First-principles data

Sr-substituted m-phase Hf$_{0.5}$Zr$_{0.5}$O$_{2}$ (P21/c) with a Sr cation fraction of 6.25% and a compensating O-vacancy fraction of 3.12%, in-plane lattice fixed to the polar phase's (001) plane at 0% biaxial strain, most stable orientation of this phase, one Hf$_{15}$Zr$_{15}$Sr$_{2}$O$_{62}$ special quasirandom structure | r²SCAN+rVV10 | mean Born charge of strontium: 2.68 e | mean Born charge of hafnium: 5.13 e | mean Born charge of zirconium: 5.19 e | mean Born charge of oxygen: -2.58 e
t-phase ZrO$_{2}$ (P42/nmc) with 3.12% Sr (cation-site basis) and 1.56% compensating O vacancies (O-site basis), in-plane lattice fixed to the polar phase's (001) plane at -3% biaxial strain, most stable orientation of this phase, one Zr$_{31}$SrO$_{63}$ special quasirandom structure | r²SCAN+rVV10 | mean Born charge of strontium: 2.66 e | mean Born charge of zirconium: 5.43 e | mean Born charge of oxygen: -2.71 e
t-phase HfO$_{2}$ (P42/nmc) with 6.25% Sr (cation-site basis) and 3.12% compensating O vacancies (O-site basis), in-plane lattice fixed to the polar phase's (001) plane at 0% biaxial strain, most stable orientation of this phase, one Hf$_{30}$Sr$_{2}$O$_{62}$ special quasirandom structure | r²SCAN+rVV10 (remark: the tetragonal cell is distorted, and is tetragonal only on average) | mean Born charge of strontium: 2.60 e | mean Born charge of hafnium: 5.18 e | mean Born charge of oxygen: -2.59 e
polar orthorhombic (Pca21) HfO2 with Sr on 3.12% of the cation sites and compensating vacancies on 1.56% of the O sites, (001) film at 0% biaxial strain, one quasi-random Hf31SrO63 cell | r²SCAN+rVV10 | mean Born charge of strontium: 2.65 e | mean Born charge of hafnium: 5.17 e | mean Born charge of oxygen: -2.59 e